According to GGA-PBEsol, the F_O defect (4-fold site) in Rb2Li2ThO4 (space group C2/m) (1 out of 16) has a calculated widest gap near the Fermi level of 3.000 eV and a calculated gap between filled and empty levels of 0.000 eV.
According to HSE, Pb4CdSe2STe2 (space group Cm) has an energy of mixing from Pb4CdSe3Te2 and Pb4CdS3Te2 in the R-3m structure of 1.013 meV/atom.
At the Stillinger-Weber (force field) level, Cd5HgS3Se3 (space group Cm) shows a shear modulus (Hill average) of 33.27 GPa, a Young's modulus (Hill average) of 83.68 GPa, a highest zone-centre vibration of the computed cell of 363.1 cm⁻¹, a Poisson's ratio (Hill average) of 0.258, a longitudinal speed of sound in a polycrystal of 4.203 km/s and a transverse speed of sound in a polycrystal of 2.402 km/s.
According to r²SCAN, the (100) surface of ZrNi2Cu (space group I4/mmm) (5.7 Å film) has a mean distance to the nearest neighbour of 2.530 Å, a distance between the film's outermost nuclei of 4.113 Å and a shortest distance between two atoms of 2.425 Å.
According to HSE, the neutral V_O defect in LaYO3 (space group P-6m2) (30-site supercell) (remark: doubtful: the moment doesn't fit the electron count, so bands are partly filled on this k-mesh) has a calculated widest gap near the Fermi level of 2.357 eV, a calculated gap between filled and empty levels of 0.000 eV, a net spin moment of the cell of 1 μB and a largest spin moment on one atom of 0.033 μB.
At the GGA-PBEsol level, the (100) surface of BaCdAsF (space group P4/nmm) (6.6 Å thick film) shows a surface energy of 0.70 J/m2.
According to r²SCAN, PuP (space group Fm-3m) (remark: doubtful: the cells may be in different spin or electronic states, so their differences needn't come from the stated change) has a density of states within about 0.4 eV of the Fermi level of 1.591 states/eV per atom and a spin polarisation near the Fermi level of 97.48 %.
At the r²SCAN level, InAlSb2 (space group P3m1) shows a bulk modulus of 49 GPa.
According to GGA-PBEsol, the Sb_Pd defect in Pd3In7 (space group Im-3m) (1 out of 12) (remark: doubtful) has a substitution energy of 2.50 eV.
At the r2SCAN+SOC level, the (110) surface of Hf3In4 (space group P4/mbm) (14.3 Å film) shows a work function of 4.15 eV.
According to GGA-PBEsol, the (010) surface of Sr3Au2Ga4 (space group C2/m) (6.7 Å thick film) has a density of states within about 0.2 eV of the Fermi level of 0.750 states/eV per atom.
At the BEEF-vdW level, Co10MoWSi8 (space group I4/mmm) shows a magnetic moment of 0.26 μB/atom.